Calculated properties

PtNiSi (P4/nmm)
functional: r2SCAN+rVV10
DOS within ~0.2 eV of E$_{F}$: 0.104 states/eV per atom